BaRhZnGa2 (space group P4/mmm, tetragonal) / r2SCAN meta-GGA / mean atoms-in-molecules (AIM) charge on Ba 1.11 e / mean atoms-in-molecules (AIM) charge on Rh -1.13 e / mean atoms-in-molecules (AIM) charge on Zn 0.02 e / mean atoms-in-molecules (AIM) charge on Ga 0.00 e
SiAsSe (space group Pnna, orthorhombic) / r2SCAN+rVV10 / mean atoms-in-molecules (AIM) charge on Si 1.55 e / mean atoms-in-molecules (AIM) charge on As -0.44 e / mean atoms-in-molecules (AIM) charge on Se -1.11 e
Sc3Nb2WC6 (space group C2/m, monoclinic) / r2SCAN meta-GGA / mean atoms-in-molecules (AIM) charge on Sc 1.72 e / mean atoms-in-molecules (AIM) charge on Nb 1.94 e / mean atoms-in-molecules (AIM) charge on W 1.85 e / mean atoms-in-molecules (AIM) charge on C -1.81 e
RbVOF4 (space group P21/c) / r2SCAN meta-GGA / mean atoms-in-molecules (AIM) charge on Rb 0.94 e / mean atoms-in-molecules (AIM) charge on V 2.46 e / mean atoms-in-molecules (AIM) charge on O -0.72 e / mean atoms-in-molecules (AIM) charge on F -0.67 e
La4ScMg3 (space group P4/mmm) / r2SCAN meta-GGA / mean atoms-in-molecules (AIM) charge on La 0.56 e / mean atoms-in-molecules (AIM) charge on Sc -0.53 e / mean atoms-in-molecules (AIM) charge on Mg -0.58 e
BiZnInF6 (space group P312, trigonal) / r2SCAN meta-GGA / mean atoms-in-molecules (AIM) charge on Bi 2.23 e / mean atoms-in-molecules (AIM) charge on Zn 1.51 e / mean atoms-in-molecules (AIM) charge on In 0.98 e / mean atoms-in-molecules (AIM) charge on F -0.79 e
Y2Rh3PdIn2 (space group P3m1) / r2SCAN meta-GGA / mean atoms-in-molecules (AIM) charge on Y 1.73 e / mean atoms-in-molecules (AIM) charge on Rh -1.06 e / mean atoms-in-molecules (AIM) charge on Pd -0.93 e / mean atoms-in-molecules (AIM) charge on In 0.33 e
Cu2CdGeSe2S2 (space group C2, monoclinic) / r2SCAN meta-GGA / mean atoms-in-molecules (AIM) charge on Cu 0.48 e / mean atoms-in-molecules (AIM) charge on Cd 0.87 e / mean atoms-in-molecules (AIM) charge on Ge 1.16 e / mean atoms-in-molecules (AIM) charge on Se -0.66 e / mean atoms-in-molecules (AIM) charge on S -0.84 e
NbNiSe2 (space group P21/c, monoclinic) / r2SCAN+rVV10 / mean atoms-in-molecules (AIM) charge on Ni 0.01 e / mean atoms-in-molecules (AIM) charge on Nb 1.35 e / mean atoms-in-molecules (AIM) charge on Se -0.68 e
SrPdSb (space group I41md, tetragonal) / r2SCAN+rVV10 / mean atoms-in-molecules (AIM) charge on Sr 1.43 e / mean atoms-in-molecules (AIM) charge on Pd -0.82 e / mean atoms-in-molecules (AIM) charge on Sb -0.61 e
Hf4BN3 (space group Pm-3m, cubic) / r2SCAN meta-GGA / mean atoms-in-molecules (AIM) charge on Hf 1.98 e / mean atoms-in-molecules (AIM) charge on B -2.00 e / mean atoms-in-molecules (AIM) charge on N -1.97 e
FrMgSbTe3 (space group P21/m, monoclinic) / r2SCAN+rVV10 / mean atoms-in-molecules (AIM) charge on Fr 0.78 e / mean atoms-in-molecules (AIM) charge on Mg 1.59 e / mean atoms-in-molecules (AIM) charge on Sb 0.68 e / mean atoms-in-molecules (AIM) charge on Te -1.02 e
Ni5Cu6Zn (space group Cmmm) / r2SCAN meta-GGA / mean atoms-in-molecules (AIM) charge on Ni -0.05 e / mean atoms-in-molecules (AIM) charge on Cu -0.01 e / mean atoms-in-molecules (AIM) charge on Zn 0.32 e
ScRh3In2 (space group P-3m1, trigonal) / r2SCAN meta-GGA / mean atoms-in-molecules (AIM) charge on Sc 1.61 e / mean atoms-in-molecules (AIM) charge on Rh -0.90 e / mean atoms-in-molecules (AIM) charge on In 0.54 e
Sr6Ge2ON (space group P21/c, monoclinic) / r2SCAN+rVV10 / mean atoms-in-molecules (AIM) charge on Sr 1.34 e / mean atoms-in-molecules (AIM) charge on Ge -2.22 e / mean atoms-in-molecules (AIM) charge on O -1.56 e / mean atoms-in-molecules (AIM) charge on N -2.02 e
Sc2RhGa2 (space group C2/m) / r2SCAN meta-GGA / mean atoms-in-molecules (AIM) charge on Sc 1.56 e / mean atoms-in-molecules (AIM) charge on Rh -1.55 e / mean atoms-in-molecules (AIM) charge on Ga -0.79 e
CaAlAtO6 (space group P-31c, trigonal) / r2SCAN meta-GGA / mean atoms-in-molecules (AIM) charge on Ca 1.68 e / mean atoms-in-molecules (AIM) charge on Al 2.59 e / mean atoms-in-molecules (AIM) charge on At 3.32 e / mean atoms-in-molecules (AIM) charge on O -1.27 e
C14H19BO4 (space group P21, monoclinic) / r2SCAN+rVV10 / mean atoms-in-molecules (AIM) charge on C 0.14 e / mean atoms-in-molecules (AIM) charge on H 0.04 e / mean atoms-in-molecules (AIM) charge on B 2.28 e / mean atoms-in-molecules (AIM) charge on O -1.27 e
GeF3 (space group Fm-3m, cubic) / r2SCAN meta-GGA / mean atoms-in-molecules (AIM) charge on Ge 2.25 e / mean atoms-in-molecules (AIM) charge on F -0.75 e
LaHfNi4Al2 (space group P-6m2, hexagonal) / r2SCAN meta-GGA / mean atoms-in-molecules (AIM) charge on La 1.35 e / mean atoms-in-molecules (AIM) charge on Hf 1.61 e / mean atoms-in-molecules (AIM) charge on Ni -1.49 e / mean atoms-in-molecules (AIM) charge on Al 1.51 e
RbAuI2Br6 (space group P-1) / r2SCAN+rVV10 / mean atoms-in-molecules (AIM) charge on Rb 0.86 e / mean atoms-in-molecules (AIM) charge on Au 0.54 e / mean atoms-in-molecules (AIM) charge on I 0.19 e / mean atoms-in-molecules (AIM) charge on Br -0.30 e
LaAgSe2 (space group Cc, monoclinic) / r2SCAN+rVV10 / mean atoms-in-molecules (AIM) charge on Ag 0.32 e / mean atoms-in-molecules (AIM) charge on La 1.84 e / mean atoms-in-molecules (AIM) charge on Se -1.08 e
KV6O11 (space group P21) / r2SCAN+U / mean atoms-in-molecules (AIM) charge on K 0.85 e / mean atoms-in-molecules (AIM) charge on V 2.08 e / mean atoms-in-molecules (AIM) charge on O -1.21 e
TlInGe2Cl8 (space group P-1) / r2SCAN+rVV10 / mean atoms-in-molecules (AIM) charge on Tl 0.76 e / mean atoms-in-molecules (AIM) charge on In 1.72 e / mean atoms-in-molecules (AIM) charge on Ge 1.15 e / mean atoms-in-molecules (AIM) charge on Cl -0.60 e